1. Ti₂VMo₅ [I4/mmm], Nb(V) center, 1 in 4: r2SCAN+SOC density of states within about 0.4 eV of the Fermi level 1.006 states/eV per atom
2. Mg₃Y₃PdCuGa [P3]: TASK density of states within about 0.4 eV of the Fermi level 0.628 states/eV per atom